- a-InGaZnO4 (low density, 5.24 g/cc), O atom (bonded to 2 Ga and 1 Zn at 1.81 to 2.01 Å), no defects, quench #5: DFT (r2SCAN) (remark: such values missed their lab check; a learned potential made the glass) quadrupole coupling C_Q of ¹⁷O 4.43 MHz, field-gradient asymmetry η 0.37